In2O3 (Ia-3) doped with manganese to 9.5×10²⁰ cm⁻³ (3.12% of the indium sites), periodically repeated neutral dopants, site with 6 O neighbors and point symmetry 2, r2SCAN lattice constants of the pristine host, no SOC by r²SCAN (remark: not checked against measurements; another form is close in energy, and other methods may prefer it) → calculated centre of the lowest majority-spin Mn d defect level in the gap relative to the valence-band edge 0.15 eV, calculated bottom of the lowest majority-spin Mn d level in the gap (above the valence band edge) 0.11 eV, calculated lowest majority-spin Mn d defect level in the band gap, top relative to the VBM 0.21 eV, filling of the lowest in-gap Mn d level (majority spin) 100 %, share on Mn of the lowest majority-spin Mn d level in the gap 35 %